DFT results

Formula; Case; Method; Remark; Glass strain energy at the initial minimum of the migration path [eV]
interstitially incorporated K in amorphous Y2O3; q = +1, mean over supercells; r2SCAN; a learned potential made the glass; -1.67